Simulation summary

bare Al(111), surface Al atom (bonded to 8 Al, and to Mo of the adsorbate; 0.1 Å above the adsorbate-free surface's top heavy atom) beside the adsorbed product of the step MoCl4* → MoCl3* + Cl* (earlier: MoCl5 dissociates at its bond to Cl), coverage 0.91 per nm² / PBEsol ΔSCF on r²SCAN+rVV10 geometries (remark: its lab check passed, but had no case like this; the product may have lower forms) / Al 2p3/2 core-level binding energy relative to E_F (calibrated against one experimental peak) 72.33 eV / Al 2p3/2 BE shift from the substrate signal -0.31 eV
gaseous trihydrido(trimethylamine)aluminium (AlH3(NMe3)), Al atom (bonded to 3 H and N), free molecule / PBEsol ΔSCF on r²SCAN+rVV10 geometries (remark: its lab check passed, but lacked some of these elements; its calibration, in a metal, may not carry over) / Al 2p3/2 binding energy (referenced to the vacuum level, calibrated to one measured line) 78.43 eV
AlN(0001), with NH2 on three in four of the top Al atoms and NH3 on the rest, Al atom (bonded to O and 2 C, and to N of the surface) of intact adsorbed AlMe2(OiPr), coverage 1.00 per nm² / r²SCAN ΔSCF on r²SCAN+rVV10 geometries (remark: its lab check passed, but had no case like this; the slab has an unscreened polarization field; the slab's own field lowers the top's lines by roughly 0.55 eV against the substrate's; its calibration, in a metal, may not carry over) / binding energy E_b of the aluminum 2p3/2 level with respect to the vacuum level of the surface without adsorbates (calibrated to one measured line) 76.72 eV
amorphous SiO2 bearing 4.1 OH groups per square nanometer, Al atom (bonded to 3 N, and to O of the surface) of intact adsorbed Al(NMe2)3, adsorption density 0.69 nm⁻² / HSE06 ΔSCF on r²SCAN+rVV10 geometries (remark: its lab check passed, but had no case like this; one small patch, and a learned potential made the glass; the surface is metastable, as it has a lower form; its calibration, in a metal, may not carry over; at best metastable, as a reacted form is lower) / binding energy E_b of the aluminum 2p3/2 level with respect to the vacuum level of the surface without adsorbates (calibrated to one measured line) 79.38 eV
clean NiAl(110), surface Al atom (bonded to 6 Ni and 2 Al, and to Cl of the adsorbate; 0.2 Å above the adsorbate-free surface's top heavy atom; one of 2 alike) beside intact adsorbed AlCl3, adsorption density 1.08 nm⁻² / r²SCAN ΔSCF on r²SCAN+rVV10 geometries (remark: its lab check passed, but had no case like this; its calibration, in a metal, may not carry over) / Al 2p3/2 core-level binding energy relative to E_F (calibrated against one experimental peak) 72.89 eV
Ir(111), with a quarter layer of O in fcc hollows (2×2), Al atom (in C4H10AlO; bonded to O and C, and to O and Ir of the surface) of reacted AlMe2(OiPr) (split into C4H10AlO (on Ir and O) and CH3 (on O)), coverage 0.98 per nm² / RPBE ΔSCF on r²SCAN+rVV10 geometries (remark: its lab check passed, but had no case like this; its calibration, in a metal, may not carry over; other products may be lower) / Al 2p3/2 core-level binding energy relative to E_F (calibrated against one experimental peak) 72.54 eV
clean α-Al2O3(0001) surface, surface Al atom (bonded to 5 O; 0.7 Å below the adsorbate-free surface's top heavy atom) beside reacted AlMe3 (split into CH3Al (on O) and 2 × CH3 (on Al)), adsorption density 0.73 nm⁻² / HSE06 ΔSCF on r²SCAN+rVV10 geometries (remark: its lab check passed, but had no case like this; its calibration, in a metal, may not carry over; other products may be lower) / binding energy E_b of the aluminum 2p3/2 level with respect to the vacuum level of the surface without adsorbates (calibrated to one measured line) 78.60 eV
OH- and H-passivated Si(100)-2×1 (one of each per dimer, OH lining one side of the row and H the other), Al atom (bonded to 3 Cl, and to O of the surface) of intact adsorbed AlCl3, adsorption density 0.85 nm⁻² / PBEsol ΔSCF on r²SCAN+rVV10 geometries (remark: its lab check passed, but had no case like this; its calibration, in a metal, may not carry over) / binding energy E_b of the aluminum 2p3/2 level with respect to the vacuum level of the surface without adsorbates (calibrated to one measured line) 79.40 eV
bare (111)-oriented rhodium surface, Al atom (bonded to H and 2 C, and to 3 Rh of the surface) of intact adsorbed AlHMe2, adsorption density 1.01 nm⁻² / RPBE ΔSCF on r²SCAN+rVV10 geometries (remark: its lab check passed, but had no case like this; its calibration, in a metal, may not carry over; at best metastable, as a reacted form is lower) / Al 2p3/2 core-level binding energy relative to E_F (calibrated against one experimental peak) 72.83 eV
clean RuAl(110), surface Al atom (bonded to 6 Ru and 4 Al, and to Hf of the adsorbate; 0.1 Å above the adsorbate-free surface's top heavy atom) beside intact adsorbed HfCp(NMe2)3, adsorption density 1.00 nm⁻² / RPBE ΔSCF on r²SCAN+rVV10 geometries (remark: its lab check passed, but had no case like this; partly dissociated, with a bond stretched by over 18%; its calibration, in a metal, may not carry over; at best metastable, as a reacted form is lower) / Al 2p3/2 core-level binding energy relative to E_F (calibrated against one experimental peak) 72.16 eV
H/Ru(0001) (1 ML, fcc hollow), Al atom (in C4H10AlO; bonded to O and C, and to 2 Ru of the surface) of reacted AlMe2(OiPr) (split into C4H10AlO (on Ru) and CH4 (with H from the slab, with no bond to the surface)), adsorption density 0.99 nm⁻² / RPBE ΔSCF on r²SCAN+rVV10 geometries (remark: its lab check passed, but had no case like this; its calibration, in a metal, may not carry over; other products may be lower) / Al 2p3/2 core-level binding energy relative to E_F (calibrated against one experimental peak) 72.57 eV
amorphous HfO2 bearing 6.7 OH groups per square nanometer, Al atom (bonded to 3 C, and to O of the surface) of intact adsorbed AlMe3, adsorption density 0.84 nm⁻² / r²SCAN ΔSCF on r²SCAN+rVV10 geometries (remark: its lab check passed, but had no case like this; one small patch, and a learned potential made the glass; its calibration, in a metal, may not carry over; a bond of the surface opens) / binding energy E_b of the aluminum 2p3/2 level with respect to the vacuum level of the surface without adsorbates (calibrated to one measured line) 77.16 eV
bare amorphous InGaZnO4, Al atom (bonded to 3 Cl, and to 2 O of the surface) of intact adsorbed AlCl3, coverage 0.86 per nm² / r²SCAN ΔSCF on r²SCAN+rVV10 geometries (remark: its lab check passed, but had no case like this; one small patch, and a learned potential made the glass; its calibration, in a metal, may not carry over) / binding energy E_b of the aluminum 2p3/2 level with respect to the vacuum level of the surface without adsorbates (calibrated to one measured line) 80.74 eV
(0001) face of beta-Si3N4 bearing 6.0 NH2 and 6.0 NH species per square nanometre, Al atom (bonded to H and 2 C, and to N of the surface) of intact adsorbed AlHMe2, adsorption density 0.67 nm⁻² / PBEsol ΔSCF on r²SCAN+rVV10 geometries (remark: its lab check passed, but had no case like this; its calibration, in a metal, may not carry over) / binding energy E_b of the aluminum 2p3/2 level with respect to the vacuum level of the surface without adsorbates (calibrated to one measured line) 76.24 eV